We ran DFT-PBE on TaV4WC6 (P-6) (remark: doubtful: it includes the strain energy of another functional's geometry) and found that its energy of mixing from V2WC3 and TaV2C3 in the P-62c structure is 5.566 meV/atom.